orthorhombic LaCoAgSi2 (F222)
functional: PBEsol+SOC
calculated band gap: 0.0 eV

triclinic In2Ga4NP4As (P1), +1% biaxial strain in the (100) plane, other dimensions held
functional: r²SCAN
calculated band gap: 0.5 eV